We ran DD-r2SCAN on interstitial hafnium in monoclinic hafnium oxide (P2$_{1}$/c) (net spin 1 μB at charge +1 and 0 μB at charge 0, in a metastable form at charge 0) and found that its generalised configuration coordinate offset ΔQ between the +1 and 0 charge states is 2.51 amu^½ Å and its maximum atomic displacement between charge states +1 and 0 is 0.14 Å.
We ran DFT-HSE06 on interstitial H next to interstitial O in α-quartz SiO2 (P3221) (net spin 0 μB at charge +1 and 1 μB at charge 0, in a metastable form at charge 0) and found that its generalised configuration coordinate offset ΔQ between the +1 and 0 charge states is 4.64 amu^½ Å and its maximum atomic displacement between charge states +1 and 0 is 0.62 Å.
When iridium replacing silicon in β-silicon nitride (P6$_{3}$/m) (net spin 1 μB at charge -4 and 0 μB at charge -5) is calculated with HISS (remark: an unsure charge correction), the generalised configuration coordinate offset ΔQ between the -4 and -5 charge states is 1.92 amu^½ Å and the maximum atomic displacement between charge states -4 and -5 is 0.12 Å.
We ran HISS on Ge on N's site in wurtzite GaN (P63mc) (net spin 0 μB at charge +5 and 1 μB at charge +4, in a metastable form at charge +5) (remark: it has rearranged away from the named sites; the same atoms are lower as another defect; one charge is never the lowest (negative U); an unsure charge correction) and found that its generalised configuration coordinate offset ΔQ between the +5 and +4 charge states is 2.43 amu^½ Å and its maximum atomic displacement between charge states +5 and +4 is 0.17 Å.
When the carbon vacancy in 4H-silicon carbide (on the quasi-cubic site of C, net spin 0 μB at charge +2 and 1 μB at charge +1) is calculated with DFT-HSE06, the generalised configuration coordinate offset ΔQ between the +2 and +1 charge states is 1.64 amu^½ Å and the maximum atomic displacement between charge states +2 and +1 is 0.17 Å.
We ran DFT-r2SCAN on a pair made of a hydrogen interstitial defect and an iron interstitial defect in silicon-I (net spin 3 μB at charge +2 and 2 μB at charge +1, in a metastable form at charge +2) (remark: one charge would lose its carrier to a band) and found that its generalised configuration coordinate offset ΔQ between the +2 and +1 charge states is 1.28 amu^½ Å and its maximum atomic displacement between charge states +2 and +1 is 0.17 Å.